MoWFe2O8 (space group P2), (010)-plane biaxial strain: -0.8% | PBE | distance from oxygen to the furthest atom in its first coordination sphere 2.160 Å | out-of-plane strain normal to (010) 0.822 %
ZnMg2O3 (space group Immm), (010)-plane biaxial strain: +2% | PBE | distance from oxygen to the furthest atom in its first coordination sphere 2.217 Å | out-of-plane strain normal to (010) -1.601 %
TiPO4 (space group Cmcm) | PBEsol | distance from oxygen to the furthest atom in its first coordination sphere 1.580 Å
WTiO5 (space group Pmn2_1), (001)-plane biaxial strain: +1.2% | r²SCAN | distance from oxygen to the furthest atom in its first coordination sphere 2.011 Å | out-of-plane strain normal to (001) -0.963 %
Hf2TiVO8 (space group C2/m), -2.4% biaxial strain in the (001) plane | PBEsol | distance from oxygen to the furthest atom in its first coordination sphere 2.077 Å | out-of-plane strain normal to (001) 3.058 %
Na2H2OS (space group Pm), +0.8% uniaxial strain along [001] | LDA | distance from oxygen to the furthest atom in its first coordination sphere 0.979 Å | average Poisson strain -0.280 %
Ti2Sr2O3Se3 (space group Cmmm), at 6 gigapascals | PBE | distance from oxygen to the furthest atom in its first coordination sphere 1.930 Å | volume change -5.785 %
MnCuO2 (space group P-1) | PBEsol | distance from oxygen to the furthest atom in its first coordination sphere 1.927 Å